C11H9FN2O5 (P-1) by r²SCAN+rVV10 -> average electron effective mass 5.30 m0
Mg2MnSc2S6 (C2/m) by r2SCAN -> average electron effective mass 0.76 m0
AgAl(SeO4)2 (C2/m) by r2SCAN -> average electron effective mass 0.48 m0
YAuSnSeS2 (Cmcm) by r²SCAN+rVV10 -> average electron effective mass 0.36 m0
AgCuPO4 (I-4) by r2SCAN -> average electron effective mass 4.00 m0
CsRbGeI4 (I4mm) by r²SCAN+rVV10 -> average electron effective mass 0.19 m0
La2Cu2O2TeS (P4mm) by r2SCAN -> average electron effective mass 0.64 m0
C24H34N2O12 (P-1) by r²SCAN+rVV10 -> average electron effective mass 20.00 m0